Calculated properties

| Compound | Space group | Method | low-frequency dielectric constant |
|---|---|---|---|
| Bi4Al3GaO12 | P-1 | GGA-PBEsol | 207.9 |